Computed values

With r2SCAN+rVV10, we obtain for MoO2Cl2 adsorbed on a full inhibitor layer of pivalic acid (bound by tBuCOOH + OH* → C5H9O2* + H2O; 2.8 per nm²) on OH-terminated amorphous SiO<sub>2</sub> (4.1 OH nm⁻²) (1.45 nm² of surface per supercell) (remark: one patch of a glass that a learned potential made; the slab has a lower form) a shortest distance from the molecule's Mo to an inhibitor's O of 2.28 Å, a height of the precursor's Mo above the undisturbed layer's top heavy atom of -1.1 Å and a net Bader charge of the adsorbed molecule of -0.05 e.

With r2SCAN+rVV10, we obtain for MoO2Br2 adsorbed on a full inhibitor layer of acetic acid (bound by AcOH → C2H3O* + O* + ½ H2; 3.9 per nm²) on bare Mo(110) (1.54 nm² cell) a shortest distance from the molecule's Mo to an inhibitor's O of 2.11 Å, a shortest distance from the molecule's O to the surface's Mo of 2.07 Å, a height of the precursor's Mo above the undisturbed layer's top heavy atom of -0.4 Å and a net Bader charge of the adsorbed molecule of -0.82 e.

Calculations on MoF6 adsorbed on a full inhibitor layer of acetic acid (bound by AcOH + OH* → C2H3O2* + H2O; 5.4 per nm²) on OH-terminated amorphous Al<sub>2</sub>O<sub>3</sub> (7.2 OH nm⁻²) (1.11 nm² of surface per supercell) with r2SCAN+rVV10 (remark: one patch of a glass that a learned potential made; the reference layer relaxed to a lower form; the slab has a lower form) yield a shortest distance from the molecule's Mo to an inhibitor's O of 2.20 Å, a height of the precursor's Mo above the undisturbed layer's top heavy atom of -0.8 Å and a net Bader charge of the adsorbed molecule of -0.25 e.